BaMg$_{2}$FeH$_{8}$ (space group #164), (10-10) slab, 11.7 Å film by DFT-HSE06 → electron affinity 1.61 eV
Sr$_{3}$HfGe$_{2}$O$_{9}$ (space group #164), substitutional S impurity at the O site (S$_\text{O}$) (next to 1 Ge and 1 Hf), 1 in 27 by DFT-HSE06 → computed widest gap near the Fermi level 3.680 eV, computed gap between filled and empty levels 3.680 eV
Ti$_{2}$NbMo$_{3}$N$_{6}$ (space group #146), substitutional C impurity at the N site (C$_\text{N}$) (site 1 of 2), 1 in 24 by DFT-PBEsol → substitution energy 1.58 eV
Y$_{4}$Ag$_{3}$Ga (space group #166), neutral missing Ag atom (v$_\text{Ag}$) (site 1 of 2), 32-atom cell, from the pure elements by DFT (LDA) (remark: doubtful: it includes the strain energy of another functional's geometry) → defect formation energy 1.69 eV
ordered BeHg$_{0.5}$Zn$_{0.5}$Te$_{2}$ (space group #8) by DFT-PBEsol → volume 26.5 Å³ per atom
Ta$_{3}$WSe$_{8}$ (space group #8) by HSE06+D3(BJ) (remark: doubtful: it includes the strain energy of another functional's geometry) → energy of formation -0.84 eV per atom
luzonite Cu$_{3}$AsS$_{4}$, substitutional Au impurity at the As site (Au$_\text{As}$), 1 in 4 by DFT-HSE06 → substitution energy 2.80 eV
AgNCO (space group P21/m), H substituting for O, 1 in 8 by r²SCAN+D3(BJ) → net spin moment of the cell 1 μB, largest spin moment on one atom 0.140 μB
SrPtIn (space group #198), (001) slab, 7.0 Å film by vdW-DF3-opt1 → density of states within about 0.2 eV of the Fermi level 0.442 states/eV per atom
Hf$_{4}$NbC$_{2}$N$_{3}$ (space group #12), neutral missing N atom (v$_\text{N}$) (next to 6 Hf), 30-atom cell, from the pure elements by DFT-r2SCAN (remark: doubtful: two programs disagree under PBEsol) → defect formation energy 3.67 eV
Mg$_{3}$YRhNi$_{7}$ (space group #8), substitutional Ca impurity at the Mg site (Ca$_\text{Mg}$) (next to 1 Mg, 9 Ni, 3 Rh and 3 Y), 1 in 9 by DFT-HSE06 → substitution energy 0.18 eV
ScPt2Si (space group Cmcm) by DFT-r2SCAN → bulk modulus 189 GPa
CaY$_{2}$ZrO$_{6}$ (space group #146), substitutional Lu impurity at the Y site (Lu$_\text{Y}$) (site 2 of 2), 1 in 8 by MACE-MPA-0 (machine-learned potential) → substitution energy -0.29 eV
Zr3Rh2NiGa3 (space group P-62m) by DFT-PBEsol → elastic constant C33 203.0 GPa, elastic constant C44 89.85 GPa, Poisson's ratio (Hill average) 0.314, longitudinal speed of sound in a polycrystal 5.476 km/s, transverse speed of sound in a polycrystal 2.853 km/s, elastic Debye temperature 376.2 K
orthorhombic CuGeO3 (space group Pmma), Co substituting for Ge, 1 in 6 by DFT-r2SCAN (remark: not the ground state; doubtful: it includes the strain energy of another functional's geometry) → substitution energy 3.03 eV
SrCa3O4 (space group Pm-3m), Lu substituting for Sr, 1 in 4 by DD-RSH-CAM → computed gap between filled and empty levels 0.000 eV